Ba2SrSc [Pmmm] was studied in GGA-PBEsol, where its Poisson's ratio (Hill average) equals 0.228, its longitudinal speed of sound in a polycrystal equals 2.707 km/s, its transverse speed of sound in a polycrystal equals 1.608 km/s and its elastic Debye temperature equals 150.8 K.